Calculated properties

Q: What does r²SCAN give for Nb4NiGa (P4/mcc)?
A: The Nb-4d N(EF) per eV per Nb atom is 0.90, the Ni-3d N(EF) per eV per Ni atom is 0.45, the Ga-4s N(EF) per eV per Ga atom is 0.014 and the Ga-4p N(EF) per eV per Ga atom is 0.11.

Q: What does r²SCAN give for Sb2S3 (No. 11)?
A: The r2SCAN gap without SOC is 1.11 eV.
When Sb2S3 (orthorhombic, Pnma) is measured, the band gap is 1.7 eV (300 K).

Q: What does r²SCAN give for Pd5SnAs (No. 123)?
A: The mean Bader basin volume V_Bader of Pd is 16.7 Å³, the mean Bader basin volume V_Bader of Sn is 16.0 Å³ and the mean Bader basin volume V_Bader of As is 14.4 Å³.

Task: estimate the r²SCAN result for Mg6RhCu2 (No. 164).
Answer: product of resistivity and electron mean free path along the least favourable axis 11.7 ×10⁻¹⁶ Ω m²